Simulation summary

B_W in a-W4N, average over sites by PBEsol on r2SCAN geometries (remark: not checked against measurements; a learned potential made the glass; some hops don't start from their lowest state; sites were chosen for an easy hop of the host's atom) → binding energy to a neighbouring W vacancy (positive if they attract) -0.41 eV, barrier to hop into a neighbouring W vacancy 0.59 eV, activation energy of the vacancy hop relative to W's own (barrier difference less binding) 0.03 eV
Hf_W in a-W39Si23N38, average over sites by RPBE on r2SCAN geometries (remark: not checked against measurements; a learned potential made the glass; sites were chosen for an easy hop of the host's atom) → binding energy to a neighbouring W vacancy (positive if they attract) 0.02 eV, barrier to hop into a neighbouring W vacancy 0.92 eV, activation energy of the vacancy hop relative to W's own (barrier difference less binding) -0.28 eV